Task: estimate the LC-ωPBE-D3(BJ)/SMD//B3LYP-D4 result for Si–O bond cleavage in the silicon oxynitride cluster model Si(NH2)3-OSiH3 by H3PO4 in aqueous solution (3 further explicit waters, etchant at 1 mol/L, associative path) (remark: this method missed its lab check).
Answer: Gibbs energy change ΔG for forming the prereaction complex from the separated reactants at 25 °C -13.7 kJ/mol, Gibbs free energy change at 25 °C from the separated reactants to transition state 1 (Si-O bond-forming step) 0.3 kJ/mol, G_rel of the 1st intermediate (adduct, T = 25 °C, referenced to separated reactants) -34.2 kJ/mol, relative free energy at 25 °C of the adduct formed as the second intermediate, with the sum of the isolated reactants set to zero 8.0 kJ/mol, free energy of the third transition state (Si-O bond breaking) with respect to the isolated reactants at 25 °C 19.4 kJ/mol and free energy of the product complex with respect to the isolated reactants at 25 °C -20.5 kJ/mol

Task: estimate the r2SCAN on r2SCAN+rVV10 geometries result for a surface O atom (bonded to 2 Hf, and to Si of the adsorbate; 0.1 Å above the adsorbate-free surface's top heavy atom) beside reacted SiH3(NiPr2) (split into C6H16NSi (on O) and H (on Hf)) on clean (-111) face of HfO2 in the monoclinic phase (coverage 0.76 per nm²) (remark: other products may be lower).
Answer: ground-state Bader charge of O -1.50 e and Bader atomic charge q(O) in the core-hole final state, hole charge counted -0.89 e

Task: estimate the B3LYP-D4/C-PCM with no outer waters result for aqueous [Ni(H3SiO4)2(H2O)4] (octahedral, triplet, ligand bound by 1 O and 1 OH, protonated at O ×5 and coordinated O; ligand, in any protonation state: silicate).
Answer: O–H distance for the bond involving the most positive hydrogen atom 0.971 angstrom, zero-point energy correction 516.1 kJ/mol and Ni coordination number 6

Task: estimate the ωB97X-D3(BJ) result for gaseous RuF3(NH2)⁺ (doublet, cation of: amidotrifluororuthenium).
Answer: max. Hirshfeld spin on any one F atom 0.10 and Hirshfeld spin density on the amido ligand 0.03

Task: estimate the optB88-vdW//rev-vdW-DF2 result for a CCCHCHCC surface species on C54-TiSi2(131) with Si and Ti in the outermost layer (axis lengths a < b < c) (remark: the same calculation in rev-vdW-DF2 missed its lab check).
Answer: E_form using CH4 gas and H2 gas as references 7.10 eV

Q: What does GGA-PBEsol give for lanthanum-doped ZrO2 in the polar Pca2_1 phase, La on 6.25% of cation sites with compensating V_O on 1.56% of O sites ((111) film at +2% biaxial strain, one quasi-random Zr30La2O63 cell, single domain, axis 1 the long one and 3 along the polarization as counted from fluorite) (remark: not checked against measurements)?
A: The C11 is 260 GPa, the C22 is 326 GPa, the C33 is 330 GPa, the C23 is 105 GPa, the C13 is 75 GPa and the C12 is 92 GPa.

Task: estimate the PW6B95-D3(BJ)//ωB97X-D3(BJ) result for an intermediate in the gas-phase formation of BH(CH3)2 and BH2CH3 from B(CH3)3 and BH3 via ligand exchange (singlet, with both the old and the new bonds) (remark: not checked against measurements).
Answer: ΔH(298 K) relative to separated reactants -84.6 kJ/mol

Q: What does RPBE//rev-vdW-DF2 give for the reaction CH3CH(C)NCHCNCCH* → CH3CH(C)NCHCNC* + CH* on Ni(111) (remark: not checked against measurements)?
A: The ΔE of reaction with adsorbates at infinite separation is -0.11 eV.